First-principles data

Crystal, System, Functional, Remark, "Mean cation Bader charge in cation layer 1 (counted from the surface, mean of both faces) [e]", "Mean cation Bader charge in cation layer 2 (counted from the surface, mean of both faces) [e]", "Mean cation Bader charge in cation layer 3 (counted from the surface, mean of both faces) [e]"
"substrate-free ZrO2 film 6 cation layers thick, cut parallel to the (010) plane of the monoclinic P21/c crystal", "NH groups replacing surface oxygen one for one, 2 per 27 Å² on each face", r2SCAN+rVV10, not checked against measurements, 2.56, 2.63, 2.67
a free-standing (100) film of 6 cation layers cut from non-polar orthorhombic (Pbcn) HfO2, "indexed on a 4.9 × 5.7 × 5.2 Å cell, at +1.5% biaxial strain, bare", r2SCAN+rVV10, not checked against measurements, 2.54, 2.66, 2.67
unsupported 6-cation-layer Hf0.5Zr0.5O2 (100) slab cleaved from the centrosymmetric orthorhombic Pbcn phase, "indexed on a 4.9 × 5.7 × 5.2 Å cell, Hf and Zr in alternate planes, in-plane lattice relaxed, with areas as cut, bare", r2SCAN+rVV10, not checked against measurements, 2.56, 2.68, 2.68